reaction Ru(CH2CHCH2)2(cod)* → Ru(CH2CHCH2)2* + cod* on Ru(0001) precovered with 7.5 O per nm², 1.59 nm² cell, cod: 1,5-cyclooctadiene by optB88-vdW//rev-vdW-DF2 (remark: the same calculation in rev-vdW-DF2 missed its lab check on clean surfaces' barriers; the clean surface's value is doubtful; it binds differently on the clean surface) -> ΔE$_{TS}$ relative to the clean surface (gas-phase reference for both) -0.29 eV
the reaction CH3CH2I* → CH2CH2I* + H* on Mo(110) precovered with 10.7 O per nm², 1.12 nm² cell by r2SCAN+rVV10//rev-vdW-DF2 (remark: the same calculation in rev-vdW-DF2 missed its lab check on clean surfaces' barriers; the layer has a lower arrangement that the search missed; the barrier may be too high, as the path starts above the reactants' lowest state; the layer rearranges into a higher form than its reference, and a lower one may exist; the clean surface's value is doubtful; further bonds break past the saddle) -> ΔE$_{TS}$ relative to the clean surface (gas-phase reference for both) 1.39 eV